Calculated properties

wurtzite GaN (P63mc, #186), silver at the gallium position, M_tot = 1 μ_B at q = -1, M_tot = 0 μ_B at q = -2, metastable state at q = -1 by DFT-r2SCAN (remark: the carrier changes its orbital on the way; such barriers missed their lab check, and real ones can be far lower) => Eb,n (classical, CC diagram, q = -1 before capture) 0.10 eV, electron capture barrier from Marcus theory (initial charge state -1) 0.12 eV, Marcus barrier for hole capture in charge state -2 0.73 eV
monoclinic Ga2O3, oxygen divacancy, on O bonded to 3 Ga at 1.91 Å on average and O bonded to 3 Ga at 1.87 Å on average, magnetization 0 μB per cell at charge +2 and 1 μB per cell at charge +1 by DD-r2SCAN (remark: one charge is never the lowest (negative U); from an extrapolated curve; such barriers missed their lab check, and real ones can be far lower) => Eb,n (classical, CC diagram, q = +2 before capture) 0.00 eV, electron capture barrier from Marcus theory (initial charge state +2) 0.00 eV
diamond-cubic Ge, substitutional nitrogen, M_tot = 1 μ_B at q = 0, M_tot = 0 μ_B at q = -1, metastable state at q = 0 by HISS (remark: from an extrapolated curve; such barriers missed their lab check, and real ones can be far lower) => Eb,n (classical, CC diagram, q = 0 before capture) 0.03 eV, hole capture barrier Eb (classical, CCD, initial charge state q = -1) 0.02 eV
m-HfO2, phosphorus at the oxygen position, 4-fold Hf-coordinated O site, mean distance 2.20 Å, total magnetic moment 1 μB for q = +4 and 0 μB for q = +3 by DFT-HSE06 (remark: it has rearranged away from the named sites; one charge is never the lowest (negative U); the host also self-traps holes; such barriers missed their lab check, and real ones can be far lower) => hole capture barrier Eb (classical, CCD, initial charge state q = +3) 0.17 eV, Marcus barrier for hole capture in charge state +3 0.15 eV
beta-Si3N4 (P63/m), interstitial Ti, net spin 2 μB at charge 0 and 1 μB at charge -1, in a metastable form at charge 0 by DD-r2SCAN (remark: one charge is never the lowest (negative U); such barriers missed their lab check, and real ones can be far lower) => Eb,n (classical, CC diagram, q = 0 before capture) 1.90 eV, electron capture barrier from Marcus theory (initial charge state 0) 0.67 eV
InGaZnO4 (P2/m, #10), nitrogen interstitial, ordered cations, spin moment of 0 μB in the +3 charge state and 1 μB in the +2 charge state by DFT-HSE06 (remark: an unsure charge correction; from an extrapolated curve; such barriers missed their lab check, and real ones can be far lower) => Eb,n (classical, CC diagram, q = +3 before capture) 0.06 eV
3C-SiC (F-43m, #216), nickel at the silicon position, spin state with total moment 0 μB for defect charge +2 and 1 μB for defect charge +1 by HISS (remark: such barriers missed their lab check, and real ones can be far lower) => hole capture barrier Eb (classical, CCD, initial charge state q = +1) 0.03 eV, Marcus barrier for hole capture in charge state +1 0.04 eV
alpha-quartz SiO2 (P3221, #154), carbon at the oxygen position, spin state with total moment 2 μB for defect charge 0 and 1 μB for defect charge -1 by DFT-r2SCAN (remark: from an extrapolated curve; such barriers missed their lab check, and real ones can be far lower) => Eb,n (classical, CC diagram, q = 0 before capture) 0.27 eV
diamond cubic Si, substitutional rhodium, spin state with total moment 0 μB for defect charge +1 and 1 μB for defect charge 0 by DFT-r2SCAN (remark: the carrier changes its orbital on the way; from an extrapolated curve; such barriers missed their lab check, and real ones can be far lower) => hole capture barrier Eb (classical, CCD, initial charge state q = 0) 0.19 eV
corundum (Al2O3), rhodium interstitial, spin state with total moment 2 μB for defect charge +1 and 1 μB for defect charge 0 by DFT-HSE06 (remark: the carrier changes its orbital on the way; from an extrapolated curve; such barriers missed their lab check, and real ones can be far lower) => hole capture barrier Eb (classical, CCD, initial charge state q = 0) 2.47 eV